Simulation summary

Formula	Symmetry	Case	Method	E$_{surf}$ [J/m2]
Hg1 O24 Pb23	Amm2, orthorhombic	(001)-oriented surface	r²SCAN+rVV10	0.2